First-principles data

orthorhombic Si5C7 (space group Amm2), at 1 GPa
functional: r2SCAN+rVV10
cell length a: 6.600 Å
cell parameter along the b axis: 2.845 Å
unit-cell edge length c: 16.43 Å
crystallographic density Dx: 2.417 g/cc
mean NN distance: 1.604 Å
shortest C nearest-neighbour distance: 1.453 Å

Cu2SeSO8 (space group Amm2), -3% biaxial strain in the (001) plane
functional: DFT (PBEsol)
cell length a: 6.285 Å
cell parameter along the b axis: 5.223 Å
unit-cell edge length c: 8.091 Å
crystallographic density Dx: 4.578 g/cc
mean NN distance: 1.640 Å
shortest Se nearest-neighbour distance: 1.649 Å

Mg8Pt3Ni3Si2 (space group R32)
functional: DFT (PBE)
cell length a: 7.109 Å
unit-cell edge length c: 16.84 Å

Ni4GeSi3 (space group Pm), +1% uniaxial strain along [100]
functional: DFT (PBE)
cell length a: 5.302 Å
cell parameter along the b axis: 3.355 Å
unit-cell edge length c: 5.691 Å
crystallographic density Dx: 6.424 g/cc
mean NN distance: 2.308 Å
shortest Ge nearest-neighbour distance: 2.359 Å